| compound | space group | case | theory | remark | result |
|---|---|---|---|---|---|
| CH3C(C)NCCHN* dissociation to CH3C(C)NC* and HCN* on Al–Co-terminated CoAl(110) with an adlayer of 14.3 Al atoms nm⁻² | - | 0.91 nm² cell | r2SCAN+rVV10//rev-vdW-DF2 | the same calculation in rev-vdW-DF2 missed its lab check on clean surfaces' barriers; the barrier may be too high, as the path starts above the reactants' lowest state; the surface itself rearranges; the barrier may be too low, as DFT didn't follow the whole path; the slab's lower magnetic state isn't used | E_TS − E(separately adsorbed products) 0.77 eV; ΔE_TS relative to the clean surface (gas-phase reference for both) 0.82 eV |
| Al(111) (clean surface) | - | N atom (bonded to 2 C and Zr; one of 2 alike) of intact adsorbed Zr(NMe2)4, coverage 0.91 per nm² | r2SCAN+rVV10 | - | N–C bond length 1.45 Å; N–Zr bond length 2.05 Å; Δz above the uppermost heavy atom of the adsorbate-free surface 4.0 Å |
| amorphous indium-zinc oxide (1:5 In:Zn) | - | Zn atom (bonded to 4 O at 1.96 to 2.04 Å) (the lower in coupling of 2 such), defect-free, quenched sample 3 | r2SCAN | such values missed their lab check; a learned potential made the glass | QCC C_Q for Zn-67 -17.2 MHz; EFG tensor asymmetry 0.59 |
| the reactant complex of the gas-phase abstraction Rh(MeCp)(chd) + Br → Rh(cyclo[CH2CHCHCHCHCH])(MeCp) + HBr | - | doublet; chd: 1,3-cyclohexadiene | ωB97M-V//ωB97X-D3(BJ) | not checked against measurements | ΔH(298 K) relative to separated reactants -131.1 kJ/mol |
| gas-phase dissociation V(OH)(OEt)3⁻ → V(OEt)3⁻ + OH | - | - | ωB97M-V//ωB97X-D3(BJ) | not checked against measurements | energy change on dissociation at 0 K 4.49 eV |
| CF4 adsorbed on Rh(100) | - | - | r2SCAN+rVV10//rev-vdW-DF2 | the same calculation in rev-vdW-DF2 missed its lab check on binding energies | harmonic-oscillator adsorption free energy at 10 Pa, 200 °C 0.81 eV; harmonic-oscillator adsorption free energy at 10 Pa, 300 °C 1.01 eV; harmonic-oscillator adsorption free energy at 10 Pa, 400 °C 1.21 eV |
| amorphous Si2N2O with 1.7 NH2, 3.4 OH and 3.4 NH per nm² | - | etch step (*N)(*O)2Si(NH2) + HCl(g) → (*N)(*O)SiCl(NH2) + *OH (HCl breaking the Si-O back bond), at the Si that starts bonded to O at 1.63, O at 1.64, N at 1.71 and N at 1.72 Å, whose 1.63 Å bond breaks, 1.18 nm² cell | rev-vdW-DF2//r2SCAN+rVV10 | not checked against measurements; a proton is already shared or passed in the adsorbed state; one patch of a glass that a learned potential made; one site of one small amorphous model; the surface is metastable, as it has a lower form | energy of adsorption before reaction (negative = favourable) -0.79 eV |
| the aqueous cleavage of the Si-As bond of SiF3-AsH2 (a cluster model of arsenic-doped silicon) by OH⁻ | - | 3 further explicit waters, etchant at 1 mol/L, associative path | LC-ωPBE-D3(BJ)/SMD//B3LYP-D4 | this method missed its lab check; no saddle was found, so a constrained structure stands in for it | G_rel of the Si–O bond-forming, H-transfer transition state TS1 (25 °C, zero at separated reactants) 42.5 kJ/mol |
| β-Si3N4(0001) with 6.0 NH2 and 6.0 NH per nm² | - | F atom (bonded to Cl; accepting an H bond from N; one of 3 alike) of intact adsorbed ClF3, coverage 0.67 per nm² | PBEsol ΔSCF on r2SCAN+rVV10 geometries | not checked against measurements; at best metastable, as a reacted form is lower; less sure, as electrons probably drifted into a level that the hole pulls down | core-level F 1s binding-energy shift relative to F bonded to Cl in gaseous ClF3, a mean over 3 such atoms -5.10 eV |
| O vacancy with one H inside, in amorphous InNbO (cation ratio In:Nb = 5:1) | - | - | HSE06 | a learned potential made the glass; not checked against measurements | standard deviation over sites of the lowest single-hop barrier, charge +1, from H on metal to a hydroxyl 0.87 eV; lowest single-hop barrier, standard deviation over sites (q = +1, H moves among the metals) 0.65 eV |
| initially bare tetragonal SrTiO3(001), SrO-ended, after replacing 2.5 O per nm² by 2 F each | - | reaction O(surface) + 2 HF(g) → 2 F(surface) + H2O(g), 1.21 nm² cell | rev-vdW-DF2//r2SCAN+rVV10 | not checked against measurements | ΔE_r averaged over coverage from 0 to this value -2.47 eV; interval-averaged reaction energy (coverage from 0.8/nm² to the current coverage) -2.41 eV |
| AuAl2 | Fm-3m | free-standing 1.7 nm thick (100) film, 11 atomic layers, both faces Al-terminated, 300 K, current along [001] | PBEsol on rescaled r2SCAN geometries | not checked against measurements | ballistic conductance per width G/W at -0.2 eV relative to the Fermi level 18.1 G₀/nm; ballistic conductance per width G/W at -0.1 eV relative to the Fermi level 18.4 G₀/nm; ballistic conductance per width G/W at +0.1 eV relative to the Fermi level 16.4 G₀/nm; ballistic conductance per width G/W at +0.2 eV relative to the Fermi level 16.0 G₀/nm |
| adsorbed AlI3 → adsorbed AlI2 + adsorbed I on Al/Ni-terminated NiAl(110) bearing 1.2 iPr-dad ligands per nm² | - | 1.64 nm² cell, iPr-dad: 1,4-diisopropyl-1,4-diazabutadiene | harmonic transition-state theory on optB88-vdW//rev-vdW-DF2 | the same calculation in rev-vdW-DF2 missed its lab check on clean surfaces' barriers; an earlier saddle may be higher; may be too fast, as any rise to the separated fragments isn't counted | log10(s_r) at 300 °C, with s_r the reactive sticking coefficient without blocking by the layer 0.0 |
| antiparallel bilayer of GaSe-type AlS on GaS in AbbA CbbC stacking | - | sites lettered from the bottom, anions in capitals, strained to a common lattice | HSE06 on r2SCAN+rVV10 geometries | not checked against measurements | E_VBM relative to the top-surface vacuum level, at k = Γ + 0.20(K − Γ) -6.527 eV; wavefunction weight on layer 1 from the bottom at the valence band edge E_v 56 %; wavefunction weight on layer 2 from the bottom at the valence band edge E_v 44 %; conduction band edge at M with respect to the vacuum level above the slab -3.949 eV; fraction of the CBM probability density in layer 1 from the bottom 4 %; fraction of the CBM probability density in layer 2 from the bottom 96 % |
| SiH2I2 adsorbed on Co/Si-terminated CoSi(100) precovered with 13.7 Si per nm² | - | 1.17 nm² cell | RPBE//rev-vdW-DF2 | the same calculation in rev-vdW-DF2 missed its lab check on clean surfaces | ΔE_ads (negative for stable adsorption) 0.29 eV |
| Si2N2O/Si(001) interface | - | O atom (bonded to 3 Si at 1.77 to 1.87 Å; 0.7 Å from the defect's centre; 3.2 Å into the amorphous Si2N2O from the interface) at an N vacancy (charge +1; 2.7 Å into the amorphous Si2N2O from the interface) in a stack | r2SCAN ΔSCF on HSE06 geometries | atoms' shifts narrowly missed their lab check; one small model of the interface; atoms move off their sites | ΔBE (O 1s, same atom, with defect minus without) 2.05 eV |
| Al8SbAs7 | F-43m | Ag on Al's site, an ordered alloy, on the 16e site with 4 As neighbours at a mean 2.48 Å | HSE06 | may be too deep | emission bandwidth at room temperature for electron capture by a center of charge -1 0.20 eV |
| the reaction Hf(CH3O)(MeCp)2(CH3)* + H* → Hf(MeCp)2(CH3)* + CH3OH* on Hf/N-terminated HfN(100) | - | - | rev-vdW-DF2 | this method puts whole depositions too far uphill | reaction energy at infinite separation of the adsorbed species 1.60 eV |
| rutile stannic oxide | - | nitrogen dopant on an oxygen site, net spin 1 μB at charge +4 and 2 μB at charge +3, in a metastable form at charge +3 | DD-r2SCAN | it has rearranged away from the named sites; the same atoms are lower as another defect; one charge is never the lowest (negative U); such values missed their lab check | optical ionization energy (vertical) for electron detrapping from charge +3 2.23 eV; classical (Franck-Condon) emission energy for radiative hole capture at charge +3 1.76 eV |
| reaction Sc(Me-amd)2* + H* → Sc(Me-amd)* + HMe-amd* on Sc/Si-terminated ScSi(010) (axes c < a < b) | - | HMe-amd: N,N'-dimethylacetamidine, Me-amd: N,N'-dimethylacetamidinate | rev-vdW-DF2 | this method missed its lab check; the saddle is only one stage's, and another may be higher; DFT didn't follow the whole path | activation energy E_a (reference: reactants adsorbed separately) 2.88 eV |
| IGZO (InGaZnO4) | No. 10 | gold dopant on a gallium site, Ga and Zn ordered in rows, charge -1, spin 1/2, about Cs symmetry, nucleus: In with 6 O at 2.15 to 2.22 Å, 3.64 Å from the atom with the most spin, mean of 2 alike | PBEsol on HSE06 geometries | the isotropic part lacks core polarization | Fermi contact hyperfine parameter a of ¹¹⁵In -4.68 MHz; axial hyperfine parameter b for indium-115 (with A∥ = a + 2b) 0.72 MHz |
| reaction Zr(CH3CH(CH2)CH3)CpCl2* → Zr(CH3C(CH2)CH3)CpCl2* + H* on Al-terminated D023-ZrAl3(110) | - | - | harmonic transition-state theory on optB88-vdW//rev-vdW-DF2 | the same calculation in rev-vdW-DF2 missed its lab check on barriers; the barrier may be too low, as DFT didn't follow the whole path | log10(k_1/s⁻¹), forward step, T = 200 °C 9.5; log10(k_1/s⁻¹), forward step, T = 300 °C 10.1; log10(k_1/s⁻¹), forward step, T = 400 °C 10.5 |
| HfSiO4 | I41/amd | Al on Si's site next to F on O's site, charge -1, spin 1/2, about Cs symmetry, nucleus: Al with 3 O at 1.70 Å and 1 F at 1.74 Å, part of the defect, 3.84 Å from the atom with the most spin | PBEsol on HSE06 geometries | this charge is never the stable one | ²⁷Al nuclear quadrupole coupling constant (NQCC) 15.0 MHz; atomic spin population (Voronoi partitioning) 0.001 electrons |
| Al2SbAs | No. 115 | silver dopant on an aluminum site, an ordered alloy | r2SCAN+rVV10 | this charge state isn't settled | nearest-neighbour distance d_NN of Ag (neighbour: As), charge 0 2.55 Å; silver displacement from the lattice site in the 0 charge state 0.13 Å |